HSE06 hybrid DFT run on 4H-SiC in P63mc, Cr on Si's site, in its lowest form at each charge (remark: its two charges lie on unlike sites or axes; a charge isn't stable at this strain; not checked against measurements) finished: transition level above the valence band top at +2% biaxial strain in the (001) plane (+1/0) = -0.149 eV, transition level above the valence band top at +1% strain under uniaxial stress along [100] in the most favourable orientation (+1/0) = -0.006 eV
HSE06 hybrid DFT run on beta-Si3N4 in P63/m, O on N's site next to interstitial O, in its lowest form at each charge (remark: the supercell may bias an open shell's anisotropy; it may have changed its form; not checked against measurements) finished: transition level above the valence band top at +2% biaxial strain in the (001) plane (0/-1) = 1.190 eV
HSE06 hybrid DFT run on α-quartz SiO2 in P3221, interstitial O next to interstitial O, in its lowest form at each charge (remark: the supercell may bias an open shell's anisotropy; depends on the cell's size; it may have changed its form; not checked against measurements) finished: transition level above the valence band top at +2% biaxial strain in the (001) plane (0/-1) = 4.176 eV
HSE06 hybrid DFT run on α-Al₂O₃ in R-3c, No. 167, carbon substituting for aluminum (CAl), in its lowest form at each charge (remark: the supercell may bias an open shell's anisotropy; a charge isn't stable at this strain; not checked against measurements) finished: transition level above the valence band top at +2% biaxial strain in the (001) plane (+1/0) = 4.792 eV